| Crystal | Space group | System | Method | Result |
|---|---|---|---|---|
| wurtzite aluminium nitride | P6₃mc | partner: Ag(111) | r2SCAN+rVV10 | interfacial adhesion work W_adh with Ag(111) at the r²SCAN+rVV10 level 1.27 J m-2 |
| inverse spinel Mg2SnO4 | Imma | partner: Ag(111) | r2SCAN+rVV10 | interfacial adhesion work W_adh with Ag(111) at the r²SCAN+rVV10 level 0.93 J m-2; wetting ratio Wad/2γ with Ag(111) (r²SCAN+rVV10) 0.39 |
| Ca4Bi2O9 | P-3c1 | partner: Ag(111), face: (1 0 0) | r2SCAN+rVV10 | interfacial adhesion work W_adh with Ag(111) at the r²SCAN+rVV10 level 0.94 J m-2; wetting ratio Wad/2γ with Ag(111) (r²SCAN+rVV10) 0.40; Ag(111) interface energy σ_int from r2SCAN+rVV10 1.54 J m-2 |
| Ca₂SnO₄ (dicalcium stannate) | Pbam | - | r2SCAN+rVV10 | interfacial adhesion work W_adh with Ag(111) at the r²SCAN+rVV10 level 0.87 J m-2; Ag(111) interface energy σ_int from r2SCAN+rVV10 1.88 J m-2; wetting ratio Wad/2γ with Ag(111) (r²SCAN+rVV10) 0.37 |
| BaSrO₂ | R3̄m | partner: Ag(111) | r2SCAN+rVV10 | interfacial adhesion work W_adh with Ag(111) at the r²SCAN+rVV10 level 0.67 J m-2; wetting ratio Wad/2γ with Ag(111) (r²SCAN+rVV10) 0.29; Ag(111) interface energy σ_int from r2SCAN+rVV10 1.11 J m-2 |
| BaCN2 | R-3c | - | r2SCAN+rVV10 | interfacial adhesion work W_adh with Ag(111) at the r²SCAN+rVV10 level 0.64 J m-2; Ag(111) interface energy σ_int from r2SCAN+rVV10 0.84 J m-2; wetting ratio Wad/2γ with Ag(111) (r²SCAN+rVV10) 0.27 |
| Ruddlesden-Popper Ba2SnO4 | I4/mmm | partner: Ag(111) | r2SCAN+rVV10 | interfacial adhesion work W_adh with Ag(111) at the r²SCAN+rVV10 level 0.60 J m-2; wetting ratio Wad/2γ with Ag(111) (r²SCAN+rVV10) 0.26; Ag(111) interface energy σ_int from r2SCAN+rVV10 1.28 J m-2 |